Task: estimate the RPBE result for orthorhombic ScCuZn (space group Amm2).
Answer: E_ads(H) from RPBE -0.694 eV, RPBE Ead(CO) -1.71 eV and RPBE ΔΔE_ads (H − CO) 1.02 eV